DFT results

DFT-r2SCAN predicts that TiIrCoAl [No. 216] (under 12 GPa) has a cell volume per atom of 13 Å3/atom.